Computed values

InAl4PAs4 [Imm2] / r2SCAN-L / E_form -0.6 eV/atom
Hg2MgZn3S6 [Pm, no. 6] / DFT (r2SCAN) / E_form -0.8 eV/atom
Ti3IrN [Pm-3m, no. 221] / PET-OMat-S (machine-learned potential) / E_form -1.1 eV/atom
SnWS3Se [R3m, no. 160] / rVV10 / E_form -0.4 eV/atom
Rb4OsO4 [C2/m, no. 12] / DFT-LDA (remark: doubtful: it includes the strain energy of another functional's geometry) / E_form -1.5 eV/atom
BaGe3Te4 [Pm, no. 6] / DFT-LDA (remark: doubtful: it includes the strain energy of another functional's geometry) / E_form -0.5 eV/atom
La4TiZrO10 [Amm2, no. 38] / DFT (PBEsol) / E_form -3.4 eV/atom
Rb3SiTe3 [C2/m, no. 12] / DFT-LDA (remark: doubtful: it includes the strain energy of another functional's geometry) / E_form -0.8 eV/atom
In3Al4P4Sb3 [R3m, no. 160] / DFT (PBEsol) / E_form -0.2 eV/atom
Lu2FeGaC [P4/mmm, no. 123] / hybrid DFT (HSE06) / E_form -0.2 eV/atom
NbAu2 [Fd-3m, no. 227] / WC (remark: doubtful: it includes the strain energy of another functional's geometry) / E_form 0.3 eV/atom
Ti3Co4Pt [R-3m, no. 166] / DFT (r2SCAN) / E_form -0.4 eV/atom
TaWMo4RhIr [Pmm2] / SOGGA (remark: doubtful: it includes the strain energy of another functional's geometry) / E_form -0.1 eV/atom
CePt2Al2 [P4/nmm] / SevenNet-0 (machine-learned potential) / E_form -1.1 eV/atom
Y3Pd4As4 [Immm, no. 71] / DFT (PBEsol) / E_form -1.0 eV/atom
CsUAuTe3 [Cmcm, no. 63] / DFT (PBEsol) / E_form -0.6 eV/atom
LiNbRuSi [F-43m, no. 216] / DFT (PBEsol) / E_form -0.5 eV/atom
Ba2NiO4 [Fd-3m, no. 227] / DFT (r2SCAN) / E_form -1.7 eV/atom
Ba3LaZn4 [P4/mmm, no. 123] / PET-OMat-S (machine-learned potential) / E_form -0.2 eV/atom
TiMnIrGe [F-43m, no. 216] / hybrid DFT (HSE06) / E_form -0.4 eV/atom
Cd2Al3GaSe8 [C2, no. 5] / mBEEF (remark: doubtful: it includes the strain energy of another functional's geometry) / E_form -0.9 eV/atom
VPt [P4/mmm] / RPA@r2SCAN / E_form -0.6 eV/atom
HfZrTaTe6 [Cm, no. 8] / DFT (r2SCAN) (remark: doubtful: it includes the strain energy of another functional's geometry) / E_form -0.8 eV/atom
CoSnH6 [R-3, no. 148] / N12 / E_form 0.3 eV/atom
Zr2Mo3Ni [R-3m, no. 166] / BEEF-vdW / E_form -0.1 eV/atom
AgAlSTe [I2_12_12_1, no. 24] / DFT (PBEsol) / E_form -0.5 eV/atom
WPo3Se8 [R-3m, no. 166] / hybrid DFT (HSE06) (remark: doubtful: it includes the strain energy of another functional's geometry) / E_form -0.1 eV/atom
Au3InSbBi [P2_1/m, no. 11] / MACE-MPA-0 (machine-learned potential) / E_form -0.1 eV/atom
LiHfPtGa [F-43m, no. 216] / DFT (PBEsol) / E_form -0.8 eV/atom
Mg5Pd3 [Cmmm, no. 65] / MACE-MPA-0 (machine-learned potential) / E_form -0.6 eV/atom
NbIrCuAl [P-43m, no. 215] / rSCAN (remark: doubtful: it includes the strain energy of another functional's geometry) / E_form -0.4 eV/atom
Sr2Zn4Ga3Sn [P-4m2, no. 115] / TPSS (remark: doubtful: it includes the strain energy of another functional's geometry) / E_form -0.3 eV/atom